We ran scalar-relativistic r2SCAN on the Tc + Hg system (two neutral atoms in free space) (lowest electronic state found, head-on collision, vs. center-of-mass energy) (remark: not checked against measurements; r2SCAN's free Tc atom has a configuration that isn't the lowest in CCSD(T)) and found that its distance of closest approach at 1 eV is 2.235 Å, its distance of closest approach at 3 eV is 2.063 Å, its distance of closest approach at 10 eV is 1.805 Å, its distance of closest approach at 30 eV is 1.536 Å and its distance of closest approach at 100 eV is 1.231 Å.
When the Ar + Sr system (two neutral atoms in free space) (zero of energy at infinitely separated atoms, lowest electronic state obtained) is calculated with scalar-relativistic Hartree-Fock (remark: not checked against measurements), the V(r = 0.25 Å) is 7550.5 eV, the V(r = 0.3 Å) is 4943.5 eV, the V(r = 0.35 Å) is 3436.8 eV, the V(r = 0.4 Å) is 2482.7 eV, the V(r = 0.45 Å) is 1771.7 eV and the V(r = 0.5 Å) is 1291.4 eV.